{"compound": "VMnN", "space_group": "I41md", "system": "(110) surface, 5.6 Å film", "method": "PET-OMat-S (machine-learned potential)", "surface energy σ [J/m2]": 2.03}
{"compound": "zinc silicon nitride (ZnSiN₂)", "space_group": "P3m1, trigonal", "system": "(112̄0)-oriented surface, 10.7 Å thick film", "method": "PBEsol+U", "remark": "doubtful: it includes the strain energy of another functional's geometry", "surface energy σ [J/m2]": 1.33}
{"compound": "columbium carbide (NbC)", "space_group": "F4̄3m, cubic", "system": "(110)-oriented surface, 13.7 Å thick film", "measured": "NbC (Fm-3m): mean surface energy = 2.35 J/m²", "method": "SevenNet-0 (machine-learned potential)", "surface energy σ [J/m2]": 1.79}
{"compound": "CoAl₂ (001)", "space_group": "I4/mmm, tetragonal", "system": "4.1 Å thick film", "method": "PET-OMat-S (machine-learned potential)", "surface energy σ [J/m2]": 1.28}
{"compound": "ZrSiC₂ (101̄0)", "space_group": "P6₃mc, hexagonal", "system": "5.7 Å thick film", "method": "DFT (PBEsol)", "surface energy σ [J/m2]": 1.43}
{"compound": "ordered Mg₀.₂Cd₀.₈Se (100)", "space_group": "I4̄m2, tetragonal", "system": "4.3 Å thick film", "method": "DFT (PBEsol)", "surface energy σ [J/m2]": 0.32}
{"compound": "ordered NiGe₀.₅Si₀.₅ (100)", "space_group": "P2₁, monoclinic", "system": "4.5 Å thick film", "method": "r2SCAN meta-GGA", "surface energy σ [J/m2]": 0.72}
{"compound": "AlSb", "space_group": "F-43m", "system": "(110) surface, 6.5 Å film", "method": "RPBE+D3", "remark": "doubtful: it includes the strain energy of another functional's geometry", "surface energy σ [J/m2]": 0.74}